Calculated properties

Calculations on substitutional B on the C site at the Si core of the basal 90° Shockley partial dislocation in silicon carbide (P63mc, no. 186) (4H polytype, Burgers vector 1/3⟨1-100⟩, line along ⟨11-20⟩, glide plane (0001), core structure: glide set, with the single-period reconstruction, one defect per 12.3 Å of line) with HSE06 on r2SCAN geometries (remark: the same calculation in r2SCAN missed its lab check in Si) yield a defect–dislocation binding energy at E_F = E_V + 0.76 eV, positive for attraction of 2.53 eV and a defect–dislocation binding energy at E_F = E_V + 2.61 eV, positive for attraction of 0.97 eV.

With DFT (r2SCAN), we obtain for Ni interstitial at the As-core 90° Shockley partial dislocation in gallium arsenide (F-43m, no. 216) (Burgers vector 1/6⟨112⟩, line along ⟨110⟩, glide plane (111), core structure: glide set, with the double-period reconstruction, one defect per 16.0 Å of line) (remark: this method missed its lab check in Si; includes the potential of a charged line, which depends on the cell) a binding energy to the dislocation (positive = attractive) for a mid-gap Fermi level, charge state -1 at the core and 0 in the bulk of 1.13 eV.